First-principles data

formula & space group & case & theory & remark & formation energy [eV per atom] \\
\hline
CuGdO$_{2}$ & R$\bar{3}$m & - & PBEsol & - & -2.34 \\
CoLa$_{4}$Cl$_{5}$ & C2/m & - & r²SCAN & - & -1.93 \\
Sn$_{4}$GeSSe$_{9}$ & Cm & - & r2SCAN+D3(BJ) & - & -0.39 \\
HgRhIr$_{2}$La$_{2}$ & C2/m & - & r²SCAN & - & -0.57 \\
MgAgCl3 & P21/m & - & r²SCAN & doubtful: it includes the strain energy of another functional's geometry & -1.51 \\
PtCo$_{2}$Si$_{2}$ & P4/mbm & - & HSE06 & doubtful: it includes the strain energy of another functional's geometry & -0.31 \\
Sc2Hf3N4 & P-3m1 & - & HSE06 & doubtful: it includes the strain energy of another functional's geometry & -1.79 \\
Pt$_{6}$RhCo$_{2}$Sc$_{3}$ & C2/m & - & r²SCAN & - & -0.91 \\
Y4PdCu2Zn & R-3m & - & PBEsol & - & -0.42 \\
MgZn2HgSeTe3 & Pm & - & PBEsol & - & -0.50 \\
Zr3S2Se4 & P3m1 & - & MACE-MPA-0+D3(BJ) (machine-learned potential) & - & -1.45 \\
InTl$_{4}$I$_{5}$ & Immm & - & PET-OMAD-S (machine-learned potential) & - & -0.67 \\
LaPdZnGe2 & I-4m2 & - & r2SCAN+SOC & - & -0.77 \\
HfNb7C6Si2 & P3m1 & - & LDA & doubtful: it includes the strain energy of another functional's geometry & -0.66 \\
Ru$_{3}$Nb & P6$_{3}$/mmc & - & PBEsol & - & -0.12 \\
Cd3HgSe3S & Amm2 & - & r²SCAN & - & -0.62 \\
Mo2AlC & R3m & - & r²SCAN & - & -0.19 \\
MnCu$_{4}$Se$_{4}$ & I$\bar{4}$2m & - & PBEsol & - & -0.20 \\
Al$_{4}$AgTi$_{3}$ & P2/m & - & HSE06 & - & -0.33 \\
SnPd$_{3}$Mg$_{2}$ & P$\bar{3}$m1 & - & MS0 & doubtful: it includes the strain energy of another functional's geometry & -0.78 \\
Hf2TiS5Se & Cm & sheet, 1 layer & r2SCAN+rVV10 & - & -1.65 \\
BeSiP$_{2}$ & Pmn2$_{1}$ & - & SOGGA11 & - & -0.40 \\
SnNi$_{2}$Ti$_{2}$ & P4$_{2}$/mnm & - & HSE06 & doubtful: it includes the strain energy of another functional's geometry & -0.51 \\
Ga$_{4}$Fe$_{6}$Si$_{5}$Ge$_{3}$ & Amm2 & - & r²SCAN & - & -0.02 \\